Calculated properties

vacuum-separated ZrO2 (101) slab containing 8 cation planes and constructed from the non-centrosymmetric orthorhombic structure (space group Pca2_1), polar axis [001], 1 HCl added to each side of the 37 Å² surface cell, positive and negative refer to the as-cut polarization
functional: r2SCAN+rVV10
remark: not checked against measurements; the film left that phase as it relaxed, and what it became depends on the search
vertical distance from cation layer 1 to cation layer 2, counted from the surface with positive bound charge: 1.477 angstrom
vertical distance from cation layer 2 to cation layer 3, counted from the surface with positive bound charge: 2.124 angstrom
vertical distance from cation layer 3 to cation layer 4, counted from the surface with positive bound charge: 1.571 angstrom
vertical distance from cation layer 4 to cation layer 5, counted from the surface with positive bound charge: 2.065 angstrom
vertical distance from cation layer 5 to cation layer 6, counted from the surface with positive bound charge: 1.598 angstrom
vertical distance from cation layer 6 to cation layer 7, counted from the surface with positive bound charge: 2.078 angstrom

vacuum-separated HfO2 (001) slab containing 6 cation layers and constructed from the monoclinic structure (space group P21/c), -3% equibiaxial strain, adsorbate-free
functional: r2SCAN+rVV10
remark: not checked against measurements
distance between cation planes 1 and 2, counting inward from the surface (average of top and bottom faces): 2.701 angstrom
distance between cation planes 2 and 3, counting inward from the surface (average of top and bottom faces): 2.693 angstrom
distance between cation planes 3 and 4, counting inward from the surface (average of top and bottom faces): 2.688 angstrom